Simulation summary

## hexagonal GaCuLa (space group No. 187)
DFT-r2SCAN results
Fermi-level DOS projected onto La 5d orbitals (per eV per La atom): 0.74
Fermi-level DOS projected onto La 4f orbitals (per eV per La atom): 0.077
Fermi-level DOS projected onto Cu 3d orbitals (per eV per Cu atom): 0.084
Fermi-level DOS projected onto Ga 4s orbitals (per eV per Ga atom): 0.014
Fermi-level DOS projected onto Ga 4p orbitals (per eV per Ga atom): 0.50